First-principles data

Task: estimate the PBEsol result for LiMnSbO (space group Pmma) (on the lattice of LiMnAsO).
Answer: magnetic moment 0.00 μB/atom

Task: estimate the LDA result for ordered WVS0.5Te3.5 (space group No. 156).
Answer: magnetic moment 0.13 μB/atom

Q: What does PBEsol give for Gd3Co2Zn (space group P4/mmm) (on the lattice of Lu3Co2Zn)?
A: The magnetic moment is 3.45 μB/atom.

Q: What does r2SCAN give for EuSnSeTe (space group No. 119)?
A: The magnetic moment is 1.74 μB/atom.